| Formula | Symmetry | System | Theory | Result |
|---|---|---|---|---|
| (11-20)-oriented rhombohedral CaTiSb2 surface | R3m | 6.0 Å film | r²SCAN | avg. NN distance rNN 2.796 angstrom; separation of the film's two opposite outermost atomic planes 4.771 angstrom; smallest interatomic separation 2.658 angstrom |
| (111)-oriented cubic Ni8N surface | Fm-3m | 16.4 Å film | r2SCAN+rVV10 | density of states N(E) averaged over approximately EF ± 0.2 eV 1.178 states/eV per atom; electron spin polarization in an energy window around EF -51.15 %; maximum local spin moment 1.005 μ_B |